Simulation summary

When the reaction PH3(g) → PH2* + H* (dissociative adsorption; PH2 goes to the Ga atom and H to the As atom) at two top atoms that face each other across a trough (bare Ga and bare As) on bare GaAs(110) surface (A = 1.35 nm² per surface cell) is calculated with rev-vdW-DF2//r²SCAN+rVV10 (remark: r2SCAN+rVV10 missed its lab check on barriers), the activation energy from the adsorbed state is 0.63 eV, the apparent activation energy (TS relative to the separated reactants) is -0.03 eV and the reverse barrier is 0.13 eV.
We ran r²SCAN on B diffusion along the Σ5 (001) twist grain boundary in bcc Mo (remark: this method missed its lab check) and found that its solute segregation energy from the preferred site in bulk molybdenum (negative for binding) is -3.45 eV.